Within GGA-PBEsol, BiInS2 (C2/m) (at a pressure of 8 GPa) is found to have a density of states within about 0.4 eV of the Fermi level of 0.146 states/eV per atom and a highest zone-centre vibration of the computed cell of 353.7 cm⁻¹. Within r²SCAN, V3NbY4Si4 (I-42m) (remark: doubtful: two programs disagree under PBEsol) is found to have a density of states within about 0.4 eV of the Fermi level of 0.562 states/eV per atom.